(01-12) delafossite InAgO2 surface (R-3m) by r²SCAN => adsorption energy of whole H2 in r2SCAN -0.09 eV
NaGeP (P63mc) by r2SCAN+rVV10 => density 3.29 g/cm³, energy above competing phases -13 meV/atom, cohesive energy 3.27 eV/atom
Nb3Ta8Ge3C6As3 (C2/m) by r²SCAN => formation energy -0.56 eV/atom
Ga2Be4Th5Ge2Si3 (P3m1) by r²SCAN => density 8.06 g/cm³, energy above competing phases 35 meV/atom, cohesive energy 5.15 eV/atom, states at Fermi level 0.22 per eV per atom
(112) Ir4ReScCsGe2 surface (P4/mmm) by r²SCAN => work function 3.59 eV
CaSc7In8Te16 (C2/m) by r2SCAN+rVV10 => density 5.71 g/cm³, energy above competing phases 41 meV/atom, cohesive energy 3.90 eV/atom, states at Fermi level 0.18 per eV per atom
V4CrLiO12 (C2/c) by r2SCAN+U => overpotential of oxygen evolution 0.47 V, free energy of the step from OH to O 1.21 eV, free energy of adsorbed OH 1.20 eV
Be4Zn2SeS5 (Cm) by derived from a search for surface states (r2SCAN+rVV10) (remark: may differ on a face or cut of like energy) => share of the crystal's semilocal gap that the face keeps 93 %
Cu3Sb2Te3 (Pmmn), (100) surface, slab: large by r²SCAN => adsorption energy of F by r2SCAN 0.36 eV
Sn4Li2B9N9Se8 (P3m1) by r2SCAN+rVV10 => magnetic moment 0.00 μB/atom
Y2C3N6 (R-3c) by r²SCAN => shear modulus 22 GPa, Young's modulus 61 GPa
AlIn7As8 (C2) by r2SCAN+rVV10 => bulk modulus 62 GPa
Ta8TiGd7O32 (C2) by r²SCAN => formation energy -3.45 eV/atom
TiCoGe (F-43m), (100) surface by r²SCAN => surface energy 1.80 J/m2
(13-1) Ta4Bi5AgO18 surface (Cm) by r²SCAN => surface energy 0.96 J/m2
SnNaN (R3m) by r2SCAN+rVV10 => shear modulus 31 GPa, Young's modulus 78 GPa
Fe3Ga2Te2 (C2/m) by r²SCAN => largest atomic moment 2.63 μB, magnetisation 0.00 T, size of the spin polarisation at Fermi level 0.00 %
InBrF2 (Imma) by r2SCAN+rVV10 => density 5.40 g/cm³, energy above competing phases 108 meV/atom, cohesive energy 3.57 eV/atom
W8Nb2TiCsSi22N44 (Pm) by r²SCAN => theoretical band gap 0.00 eV
Zn7Cd3Cl16 (P21/m) by r2SCAN+rVV10 => shear modulus 10 GPa, Young's modulus 26 GPa
BiIn7Au4 (P-43m) by r²SCAN => formation energy -0.26 eV/atom
(210) Sb2SiSe4 surface (P42/m) by r2SCAN+rVV10 => surface energy 0.30 J/m2
Ti7Hg3C6 (P-3m1) by r²SCAN => magnetic moment 0.00 μB/atom
(10-1) Co2ZrLuSi2 surface (P21/m), non-spin-polarized by PBEsol => work function 3.25 eV